formula; symmetry; functional; DOS near E_F (about ±0.4 eV) [states/eV per atom]
A15 triniobium aluminide; Pm3̄n; LDA; 1.240
Ti₂Rh₉Zn; P4/mmm; HISS; 0.540